Calculated properties

r2SCAN+U run on NaCoGaF6 (space group No. 163) finished: mean Bader basin volume (Na) = 8.3 Å³, mean Bader basin volume (Co) = 9.4 Å³, mean Bader basin volume (Ga) = 6.5 Å³, mean Bader basin volume (F) = 14.7 Å³
DFT-r2SCAN run on Pd3CuAg (space group P-1) finished: mean Bader basin volume (Pd) = 15.7 Å³, mean Bader basin volume (Cu) = 11.6 Å³, mean Bader basin volume (Ag) = 15.1 Å³
DFT-r2SCAN run on Ba6Ga2O (space group No. 14) finished: mean Bader basin volume (Ba) = 35.4 Å³, mean Bader basin volume (Ga) = 54.9 Å³, mean Bader basin volume (O) = 17.0 Å³
r2SCAN+rVV10 run on Ti2NbSe6 (space group No. 12) finished: mean Bader basin volume (Ti) = 9.5 Å³, mean Bader basin volume (Nb) = 13.3 Å³, mean Bader basin volume (Se) = 28.6 Å³
DFT-r2SCAN run on Rb2UHfO6 (space group No. 225) finished: mean Bader basin volume (Rb) = 20.7 Å³, mean Bader basin volume (U) = 14.1 Å³, mean Bader basin volume (Hf) = 10.2 Å³, mean Bader basin volume (O) = 13.9 Å³
r2SCAN+rVV10 run on Hg2ReF6 (space group No. 162) finished: mean Bader basin volume (Hg) = 27.6 Å³, mean Bader basin volume (Re) = 9.7 Å³, mean Bader basin volume (F) = 13.7 Å³
DFT-r2SCAN run on CrNi2Rh5 (space group No. 139) finished: mean Bader basin volume (Cr) = 9.4 Å³, mean Bader basin volume (Ni) = 10.6 Å³, mean Bader basin volume (Rh) = 14.6 Å³
DFT-r2SCAN run on Hf3NiAu2Al3 (space group No. 189) finished: mean Bader basin volume (Hf) = 14.3 Å³, mean Bader basin volume (Ni) = 25.1 Å³, mean Bader basin volume (Au) = 29.6 Å³, mean Bader basin volume (Al) = 9.4 Å³
DFT-r2SCAN run on Ca3Pu2ZrN6 (space group No. 12) finished: mean Bader basin volume (Ca) = 12.2 Å³, mean Bader basin volume (Pu) = 16.6 Å³, mean Bader basin volume (Zr) = 11.4 Å³, mean Bader basin volume (N) = 15.5 Å³
r2SCAN+rVV10 run on Ca2N (space group No. 164) finished: mean Bader basin volume (Ca) = 24.6 Å³, mean Bader basin volume (N) = 22.2 Å³
DFT-r2SCAN run on Ag2Au2In (space group C2/c) finished: mean Bader basin volume (Ag) = 16.8 Å³, mean Bader basin volume (Au) = 20.3 Å³, mean Bader basin volume (In) = 16.6 Å³
r2SCAN+rVV10 run on Pu4C2Br5 (space group C2/m) finished: mean Bader basin volume (Pu) = 21.2 Å³, mean Bader basin volume (C) = 13.1 Å³, mean Bader basin volume (Br) = 32.3 Å³
DFT-r2SCAN run on Ca5Pt2Au (space group I4/mcm) finished: mean Bader basin volume (Ca) = 16.2 Å³, mean Bader basin volume (Pt) = 37.5 Å³, mean Bader basin volume (Au) = 53.7 Å³
r2SCAN+rVV10 run on LaAg5Te4 (space group No. 71) finished: mean Bader basin volume (Ag) = 22.9 Å³, mean Bader basin volume (La) = 23.4 Å³, mean Bader basin volume (Te) = 34.7 Å³
DFT-r2SCAN run on HfZr2 (space group P-62m) finished: mean Bader basin volume (Hf) = 25.7 Å³, mean Bader basin volume (Zr) = 21.7 Å³
DFT-r2SCAN run on YAu2Ge (space group No. 63) finished: mean Bader basin volume (Y) = 15.1 Å³, mean Bader basin volume (Au) = 23.4 Å³, mean Bader basin volume (Ge) = 17.4 Å³
r2SCAN+rVV10 run on BaHfSb2 (space group No. 166) finished: mean Bader basin volume (Ba) = 28.7 Å³, mean Bader basin volume (Hf) = 16.9 Å³, mean Bader basin volume (Sb) = 40.8 Å³
r2SCAN+U run on Cr4OF11 (space group P1) finished: mean Bader basin volume (Cr) = 7.3 Å³, mean Bader basin volume (O) = 13.2 Å³, mean Bader basin volume (F) = 12.8 Å³
DFT-r2SCAN run on Rh4Ge3Sb (space group Pm) finished: mean Bader basin volume (Rh) = 16.9 Å³, mean Bader basin volume (Ge) = 14.3 Å³, mean Bader basin volume (Sb) = 17.9 Å³
r2SCAN+rVV10 run on KInZrCl6 (space group P-31c) finished: mean Bader basin volume (K) = 21.8 Å³, mean Bader basin volume (In) = 31.9 Å³, mean Bader basin volume (Zr) = 11.7 Å³, mean Bader basin volume (Cl) = 34.3 Å³
DFT-r2SCAN run on CaBiO(PO4) (space group No. 2) finished: mean Bader basin volume (Ca) = 12.0 Å³, mean Bader basin volume (Bi) = 20.1 Å³, mean Bader basin volume (P) = 2.8 Å³, mean Bader basin volume (O) = 15.4 Å³
DFT-r2SCAN run on FeNi6Ag (space group No. 123) finished: mean Bader basin volume (Fe) = 10.1 Å³, mean Bader basin volume (Ni) = 11.2 Å³, mean Bader basin volume (Ag) = 14.5 Å³
r2SCAN+rVV10 run on K3Tl4InI8 (space group No. 166) finished: mean Bader basin volume (K) = 22.6 Å³, mean Bader basin volume (Tl) = 34.1 Å³, mean Bader basin volume (In) = 33.0 Å³, mean Bader basin volume (I) = 55.1 Å³
DFT-r2SCAN run on ordered Hf1.5Ti0.5Sb (space group No. 71) finished: mean Bader basin volume (Hf) = 17.8 Å³, mean Bader basin volume (Ti) = 13.1 Å³, mean Bader basin volume (Sb) = 29.9 Å³